First-principles data

When MnCaCs$_{2}$Br$_{6}$ (space group P$\bar{3}$m1) is calculated with r²SCAN, the maximum spin magnetic moment on a single atom is 4.609 μ_B.